[r2SCAN+rVV10] tetragonal Mn3Co4Ga [I4/mmm]: D(E) averaged from about 0.2 eV below to about 0.2 eV above EF = 0.689 states/eV per atom, spin polarisation of the electronic states near the Fermi level = 60.73 %, largest on-site spin moment = 3.171 μB
[r2SCAN+D4] rhombohedral LaAu4AgGa2 [R-3m], (11-20) surface, 11.1 Å film (remark: doubtful): D(E) averaged from about 0.2 eV below to about 0.2 eV above EF = 0.406 states/eV per atom
[HSE06] tetragonal scheelite BiVO4 [I4_1/a], point defect Ag_V, 1 in 4 (remark: doubtful: it includes the strain energy of another functional's geometry): ΔE_sub = 12.66 eV
[HSE06+SOC] tetragonal Mg2AgAlS4 [I-42m], point defect Fe_Mg, 1 in 16: calculated largest gap near EF = 3.343 eV, calculated HOMO-LUMO gap = 3.343 eV, M_tot per cell = 3.997 μB, largest on-site spin moment = 3.571 μB, maximum absolute local orbital moment = 0.141 μB
[HSE06] Sr6TiO8 [Fm-3m]: V/N = 16.8 Å³ per atom
[HISS] Ga3Al2NP4 [Cm], (010) surface, 5.6 Å film: calculated lowest direct bandgap = 1.836 eV
[SevenNet-0 (machine-learned potential)] trigonal Ag4CuIn3 [P3m1]: heat of formation = 0.07 eV per atom
[r²SCAN] monoclinic SrMg4O5 [C2/m]: calculated electronic band gap = 4.13 eV
[HSE12] orthorhombic Fr2Te3 [Cmc2_1], (110) surface, 13.9 Å film: ionization energy = 4.53 eV
[rev-vdW-DF2] orthorhombic Ca4Cu3Zn [Pmm2], neutral point defect C_i, 32-atom cell, from the pure elements (remark: doubtful: it includes the strain energy of another functional's geometry): defect formation energy = 1.69 eV
[GAM] tetragonal LaInO [P4/nmm], (100) surface, 8.1 Å film (remark: doubtful): D(E) averaged from about 0.2 eV below to about 0.2 eV above EF = 0.650 states/eV per atom
[LDA] tetragonal Zr2TiC3 [I4/mmm], point defect W_Ti, 1 in 5: D(E) averaged from about 0.4 eV below to about 0.4 eV above EF = 0.219 states/eV per atom